Computed values

Calculations on monoclinic P21/c ZrO2 with 6.25% cation-site Eu doping and 1.56% of O sites vacant for charge compensation (σ = 0, single SQS configuration, Zr30Eu2O63) with r2SCAN+rVV10 yield a density of 5.889 g cm⁻³ and an effective frequency of the polar phonons of 343 cm-1. Calculations on solid Fe(C10H12O)(CO)3 (C10H12O has SMILES CC(=O)C=CC1=CCCC=C1) (molecular crystal in the P21/c structure, primitive cell of 4 formula units) with rev-vdW-DF2 yield a density of 1.612 g cm⁻³, a unique-axis lattice constant of 5.734 Å and a lowest optical phonon frequency ω_opt(Γ) of 25 cm-1. Calculations on solid Fe(C7H6N)(C5H5) (C7H6N has SMILES N#CC[c-]1cccc1) (molecular crystal in the P21/c structure, primitive cell of 4 formula units) with rev-vdW-DF2 yield a density of 1.559 g cm⁻³, a unique-axis lattice constant of 7.482 Å and a lowest optical phonon frequency ω_opt(Γ) of 28 cm-1. Calculations on randomly placed interstitial F atoms in CuAl2 [I4/mcm] (11.9 per 100 lattice sites) with GGA-PBEsol (remark: a cell changed shape, which a film might not allow) yield a density of 4.34 g cm⁻³ and a (V − V_perfect)/V_perfect at equal number of lattice sites (uncertainty ≥ 0.5 pp) of 9.6 %. Calculations on solid Fe(C7H3N2)(C5H5) (C7H3N2 has SMILES N#CC1=CC=CC1=C=[N-]) (molecular crystal in the P21/m structure, primitive cell of 2 formula units) with rev-vdW-DF2 yield a density of 1.686 g cm⁻³, a unique-axis lattice constant of 11.410 Å and a lowest optical phonon frequency ω_opt(Γ) of 42 cm-1. Calculations on randomly placed Cl atoms on Si sites in RuSi (ruthenium monosilicide) [Pm-3m, cubic] (concentration 12% on the silicon sublattice, 6.1 per 100 sites overall) with GGA-PBEsol yield a density of 8.53 g cm⁻³ and a (V − V_perfect)/V_perfect at equal number of lattice sites (uncertainty ≥ 0.5 pp) of 2.3 %. With r2SCAN+rVV10, we obtain for Sc/V co-doped tetragonal HfO2 (P42/nmc) with 6.25% Sc and 6.25% V on the cation sites (σ = 0, single SQS configuration, Hf28Sc2V2O64) (remark: the tetragonal cell is distorted, and is tetragonal only on average) a density of 9.772 g cm⁻³. With GGA-PBEsol, we obtain for randomly placed Mg atoms on Ta sites in Ta (elemental tantalum) [Im-3m, cubic] (12.0 defects per 100 lattice sites) a density of 15.2 g cm⁻³ and a (V − V_perfect)/V_perfect at equal number of lattice sites (uncertainty ≥ 0.5 pp) of 1.1 %. Calculations on randomly placed Zn atoms on Cu sites in Cu (copper) [Fm-3m, cubic] (25.0 defects per 100 lattice sites) with GGA-PBEsol yield a density of 9.00 g cm⁻³ and a (V − V_perfect)/V_perfect at equal number of lattice sites (uncertainty ≥ 0.5 pp) of 4.8 %. With rev-vdW-DF2, we obtain for Cu4(O2CCF3)4(s) (molecular crystal, P21/c, Z = 4 (primitive cell), ordered model of the disordered structure) a density of 2.790 g cm⁻³ and a unique-axis lattice constant of 14.906 Å. With r2SCAN+rVV10, we obtain for Hf0.5Zr0.5O2:Ge,Ce (3.12 and 3.12 cat%, respectively) in the monoclinic P21/c phase (σ = 0, single SQS configuration, Hf15Zr15GeCeO64) a density of 7.859 g cm⁻³ and an effective frequency of the polar phonons of 341 cm-1. With rev-vdW-DF2, we obtain for solid Ga(CNtBu)(tBu)3 (molecular crystal in the P21/c structure, primitive cell of 8 formula units) a density of 1.106 g cm⁻³ and a unique-axis lattice constant of 12.088 Å. With GGA-PBEsol, we obtain for randomly placed Si vacancies in FeSi2 (iron disilicide) [P4/mmm, tetragonal] (defect site fraction 6.2/100 overall, 9% on Si sites, spin-polarized with FM initial guess) (remark: not fully relaxed) a density of 4.89 g cm⁻³ and a (V − V_perfect)/V_perfect at equal number of lattice sites (uncertainty ≥ 0.5 pp) of -1.1 %. Calculations on solid Sn(C12H20P)2 (C12H20P has SMILES CC(C)(C)c1ccc(C(C)(C)C)[p-]1) (molecular crystal, space group P21/c, 8 formula units per primitive cell, an ordered model of a disordered crystal) with rev-vdW-DF2 yield a density of 1.333 g cm⁻³ and a unique-axis lattice constant of 19.968 Å. With r2SCAN+rVV10, we obtain for polar orthorhombic (Pca21) Hf0.75Zr0.25O2 with Ge on 6.25% of the cation sites (stress-free, one quasi-random Hf23Zr7Ge2O64 cell) a density of 9.229 g cm⁻³ and an effective frequency of the polar phonons of 296 cm-1. With GGA-PBEsol, we obtain for randomly placed Ru atoms on Al sites in Al3Sc (scandium trialuminide) [Pm-3m, cubic] (concentration 8% on the aluminum sublattice, 5.8 per 100 sites overall) a density of 3.55 g cm⁻³ and a (V − V_perfect)/V_perfect at equal number of lattice sites (uncertainty ≥ 0.5 pp) of -1.3 %. With rev-vdW-DF2, we obtain for solid Sr(C13H23)2(thf) (C13H23 has SMILES C=C(C=C([CH2-])C(C)(C)C)C(C)(C)C) (molecular crystal in the P-1 structure, primitive cell of 4 formula units) a density of 1.165 g cm⁻³. Calculations on B4 GaN with 2.08% P occupancy of the anion site (σ = 0, Ga48PN47 supercell) with r2SCAN+rVV10 yield a density of 6.094 g cm⁻³, an effective IR-active phonon frequency for E ⊥ c of 551 cm-1 and an effective IR-active phonon frequency for E ∥ c of 528 cm-1. With r2SCAN+rVV10, we obtain for Sc/V co-doped tetragonal HfO2 (P42/nmc) with 9.38% Sc and 9.38% V on the cation sites (σ = 0, single SQS configuration, Hf26Sc3V3O64) (remark: the tetragonal cell is distorted, and is tetragonal only on average) a density of 9.377 g cm⁻³. Calculations on randomly placed V atoms on Mo sites in Mo (molybdenum) [Im-3m, cubic] (6.0 defects per 100 lattice sites) with GGA-PBEsol yield a density of 10.3 g cm⁻³ and a (V − V_perfect)/V_perfect at equal number of lattice sites (uncertainty ≥ 0.5 pp) of -1.0 %. Calculations on a monoclinic (P21/c) ZrO2 supercell with 6.25 Al atoms per 100 cation sites and 1.56 compensating vacancies per 100 O sites, with the dopants filling consecutive cation planes stacked along [001] of the polar phase (σ = 0, Zr30Al2O63 supercell) with r2SCAN+rVV10 yield a density of 5.659 g cm⁻³ and an effective frequency of the polar phonons of 347 cm-1. With r2SCAN+rVV10, we obtain for wz-ZnO with a cation-site Co concentration of 25% (σ = 0, single SQS configuration, Zn36Co12O48) (remark: an electronic state is unsure) a density of 5.659 g cm⁻³. With GGA-PBEsol, we obtain for randomly placed interstitial C atoms in CoSi [P213] (3.1 per 100 lattice sites, begun with parallel moments) (remark: the interstitials may not be on their most stable site) a density of 6.74 g cm⁻³ and a (V − V_perfect)/V_perfect at equal number of lattice sites (uncertainty ≥ 0.5 pp) of 2.5 %. Calculations on non-crystalline Ru36Al54N10 (formed by rapid cooling of the melt) with GGA-PBEsol (remark: a learned potential made the glass) yield a density of 6.32 g cm⁻³. With GGA-PBEsol, we obtain for randomly placed F atoms on N sites in HfN (hafnium(III) nitride) [Fm-3m, cubic] (concentration 6% on the nitrogen sublattice, 2.9 per 100 sites overall) a density of 14.0 g cm⁻³ and a (V − V_perfect)/V_perfect at equal number of lattice sites (uncertainty ≥ 0.5 pp) of 1.2 %. Calculations on randomly placed W atoms on Al sites in RuAl (ruthenium monoaluminide) [Pm-3m, cubic] (concentration 24% on the aluminum sublattice, 11.8 per 100 sites overall) with GGA-PBEsol yield a density of 10.1 g cm⁻³ and a (V − V_perfect)/V_perfect at equal number of lattice sites (uncertainty ≥ 0.5 pp) of 2.7 %. With r2SCAN+rVV10, we obtain for Y/W co-doped tetragonal HfO2 (P42/nmc) with 12.5% Y and 6.25% W on the cation sites (σ = 0, single SQS configuration, Hf26Y4W2O64) (remark: the tetragonal cell is distorted, and is tetragonal only on average) a density of 9.837 g cm⁻³ and an effective frequency of the polar phonons of 258 cm-1. Calculations on solid Pt(C9H12F6NO2)2 (C9H12F6NO2 has SMILES COCCN=C(C)CC([O-])(C(F)(F)F)C(F)(F)F) (molecular crystal, P-1, Z = 1 per primitive cell, hypothetical packing taken from the Pd analogue) with rev-vdW-DF2 yield a density of 2.141 g cm⁻³ and a lowest optical phonon frequency ω_opt(Γ) of 25 cm-1. With rev-vdW-DF2, we obtain for solid FeNi2(acac)3(hfac)4 (molecular crystal, space group P21, 2 formula units per primitive cell, an ordered model of a disordered crystal) a density of 1.837 g cm⁻³ and a unique-axis lattice constant of 20.657 Å. With GGA-PBEsol, we obtain for randomly placed Re atoms on Ir sites in Ir [Fm-3m] (12.0 per 100 lattice sites) a density of 22.5 g cm⁻³ and a (V − V_perfect)/V_perfect at equal number of lattice sites (uncertainty ≥ 0.5 pp) of 0.2 %. Calculations on solid Ti(C8H14NO2)2(OtBu)2 (C8H14NO2 has SMILES CC1(C)COC(C(C)(C)[O-])=N1) (ordered model of a disordered molecular solid, space group P21/c, 4 formula units in the primitive cell, assumed isostructural with the zirconium analog) with rev-vdW-DF2 yield a density of 1.199 g cm⁻³ and a unique-axis lattice constant of 18.633 Å. With GGA-PBEsol, we obtain for antisite disorder in LaSi2 [I41/amd] (long-range order parameter 0.74, where 1 is ordered and 0 random) (remark: from only two cells; the lattice partly rebuilt itself on relaxing; a cell changed shape, which a film might not allow; not fully relaxed) a density of 5.00 g cm⁻³ and a (V − V_perfect)/V_perfect at equal number of lattice sites (uncertainty ≥ 0.5 pp) of 2.7 %.